DFT results

compound, system, functional, remark, result
the gas-phase protolysis Rh(CH2CHCH2)3 + HCOOH → Rh(CH2CHCH2)2(HCOO) + CH3CHCH2, -, transition-state theory with Eckart tunneling on PW6B95-D3(BJ)//ωB97X-D3(BJ), "the same calculation in ωB97M-V missed its lab check on rates; part of the path wasn't followed, so the barrier may be higher", "log10 rate constant (cm3 molecule-1 s-1, 100 °C, high-P limit) -22.6; log10 rate constant (cm3 molecule-1 s-1, 200 °C, high-P limit) -21.1; log10 rate constant (cm3 molecule-1 s-1, 300 °C, high-P limit) -20.1; log10 rate constant (cm3 molecule-1 s-1, 400 °C, high-P limit) -19.3"
gaseous ScMe2(OH)⁻, "doublet, anion of: hydroxodimethylscandium", ωB97X-D3(BJ), -, Hirshfeld charge q(Sc) 0.14 e; Hirshfeld charge per methyl ligand -0.40 e; Hirshfeld (stockholder) charge of coordinated OH -0.35 e; Hirshfeld N_α − N_β for the Sc atom 0.89; Hirshfeld spin population per CH3 ligand 0.04; Hirshfeld spin population of the OH ligand 0.02